Calculated properties

Within r2SCAN ΔSCF on r2SCAN+rVV10 geometries, a surface F atom (bonded to Hf; 0.5 Å below the adsorbate-free surface's top heavy atom) beside intact adsorbed RuO4 on fluorinated monoclinic HfO2(-111), with 18.3 F per nm² (coverage 0.76 per nm²) (remark: its lab check passed, but had no case like this; the surface is metastable, as it has a lower form; a bond of the surface opens) is found to have a core-level F 1s binding energy (from the vacuum level of the adsorbate-free surface, calibrated to one measured line) of 691.16 eV.

An F atom (in F4Hf; bonded to Hf; one of 3 alike) of reacted HfF4 (turned into ClF4Hf (with Cl from the slab, on Si)) on chlorine-passivated Si(100)-2×1 surface with a single Cl on every dimer atom (coverage = 0.85/nm2) was studied in HSE06 ΔSCF on r2SCAN+rVV10 geometries (remark: its lab check passed, but had no case like this; other products may be lower), where its core-level F 1s binding energy (from the vacuum level of the adsorbate-free surface, calibrated to one measured line) equals 690.24 eV.